1. GaInSe<sub>3</sub> (#194): GGA-PBEsol bulk modulus 63 GPa
2. Ti<sub>2</sub>N<sub>2</sub>O (#36): GGA-PBE bulk modulus 101 GPa
3. Ag<sub>2</sub>Mg (#227): EAM (force field) bulk modulus 79 GPa
4. Bi<sub>3</sub>AlIn<sub>2</sub> (#156), in the In<sub>2</sub>AlSb<sub>3</sub> lattice: MACE-MPA-0 (machine-learned potential) bulk modulus 59 GPa
5. Ni<sub>2</sub>Co<sub>2</sub>SiGe<sub>3</sub> (#6): SevenNet-l3i5 (machine-learned potential) bulk modulus 161 GPa
6. Co (Fm-3m): GGA-PBEsol bulk modulus 243 GPa; vs experiment: bulk modulus 187 GPa (fcc)
7. HfSi<sub>5</sub>N<sub>8</sub> (#82): PET-OMat-S (machine-learned potential) bulk modulus 220 GPa
8. half-Heusler PtScSb: r²SCAN bulk modulus 122 GPa
9. V2WTi (Fm-3m): PET-OMat-S (machine-learned potential) bulk modulus 173 GPa
10. HfTi<sub>2</sub>CN<sub>2</sub> (#156): MACE-MPA-0 (machine-learned potential) bulk modulus 274 GPa
11. Hf5P5O2 (C2/m): SevenNet-0 (machine-learned potential) (remark: doubtful: it relaxed to a cell whose proportions differ from the given one's by over 8%) bulk modulus 147 GPa
12. TaGaO<sub>4</sub> (#141): MACE-MPA-0 (machine-learned potential) bulk modulus 233 GPa
13. ReVNb<sub>2</sub> (#10): PET-OMat-S (machine-learned potential) bulk modulus 219 GPa
14. Pd<sub>2</sub>LiSb (#225): r²SCAN bulk modulus 113 GPa
15. Ti2ZrTa2Si5 (R3m): PET-OMAD-S (machine-learned potential) bulk modulus 131 GPa
16. AlGa<sub>4</sub>P<sub>2</sub>As<sub>3</sub> (#119): PET-OMat-S (machine-learned potential) bulk modulus 66 GPa
17. SiGe (#187): GFN1-xTB (tight binding) bulk modulus 78 GPa
18. NbHfCN (#123): GGA-PBEsol bulk modulus 302 GPa
19. Al<sub>2</sub>YLaO<sub>6</sub> (#164): MACE-MPA-0+D3(BJ) (machine-learned potential) bulk modulus 154 GPa
20. hexagonal K6ZnTe4 (P63mc): GGA-PBE bulk modulus 15 GPa
21. Zn2SeTe (P3m1): PET-OMat-S+D3(BJ) (machine-learned potential) bulk modulus 54 GPa
22. W<sub>2</sub>GeSi<sub>3</sub> (#10): PET-OMat-S (machine-learned potential) bulk modulus 201 GPa
23. HfTiC<sub>2</sub> (#156): SevenNet-l3i5 (machine-learned potential) bulk modulus 184 GPa
24. W<sub>6</sub>Ti (#69): EAM (force field) bulk modulus 261 GPa
25. CdSc2S4 (I-4): WC bulk modulus 25 GPa
26. Cd<sub>3</sub>Ca<sub>2</sub>Si (#166): PET-OMAD-S (machine-learned potential) bulk modulus 51 GPa
27. AuLi<sub>3</sub>O (#221): SevenNet-0 (machine-learned potential) bulk modulus 57 GPa
28. Au3Ag3Sb2 (P-6m2): PET-OMat-S (machine-learned potential) bulk modulus 86 GPa
29. AgLiH<sub>2</sub>O<sub>2</sub> (#28): SevenNet-0 (machine-learned potential) (remark: doubtful: it relaxed to a cell whose proportions differ from the given one's by over 8%) bulk modulus 29 GPa
30. GaAlNP (R3m): GGA-PBEsol bulk modulus 116 GPa
31. NbBa<sub>2</sub>BiO<sub>6</sub> (#123): GGA-PBEsol bulk modulus 121 GPa
32. Sn<sub>2</sub>NiCu<sub>5</sub> (#38): PET-OMat-S (machine-learned potential) bulk modulus 114 GPa